First-principles data

Mg(OH)F (Pnma) | r²SCAN+rVV10 | net moment: 0.00 μB per atom
ErSc3O6 (I212121) | r2SCAN (remark: 4f moments left out) | net moment: 0.00 μB per atom